Computed values

Formula & Space group & Functional & K$_{0}$ [GPa] \\
\hline
tetragonal Ti$_{2}$RuIr & P4/mmm, tetragonal & DFT-r2SCAN & 237 \\
tetragonal AgAu$_{2}$AlTe$_{4}$ & I-42m, tetragonal & r²SCAN+rVV10 & 58 \\
monoclinic CuMn$_{2}$O$_{5}$ & Cc, monoclinic & r²SCAN+U & 189 \\
rhombohedral CsSn$_{2}$(AsO$_{4}$)$_{3}$ & R-3c, rhombohedral & DFT-r2SCAN & 100 \\